Simulation summary

LAK predicts that Sr₂Mg₂GaSn (Pmc2₁, #26) (remark: doubtful: it includes the strain energy of another functional's geometry) has a ΔH_mix relative to SrMgSn (Pnma) and SrMgGa (Pnma) of 9.458 meV/atom.